Calculated properties

At the GGA-PBEsol level, Al3 Cu1 Ni1 Rh1 (space group Cmcm, orthorhombic) shows a calculated band gap of 0.00 eV.
According to HSE, lanthanum disilicate (space group P2_1/m, monoclinic) (+1.5% equibiaxial strain in (001)) has a calculated band gap of 6.65 eV.
According to GGA-PBE, C1 N2 Ru6 (space group P312, trigonal) (at the lattice parameters of Ta6CN2) has a calculated band gap of 0.00 eV.
According to GGA-PBE, SnGe5Se6 (space group Pm) (remark: doubtful: the gap is so narrow that the bands may be crossed or inverted) has a calculated band gap of 0.14 eV.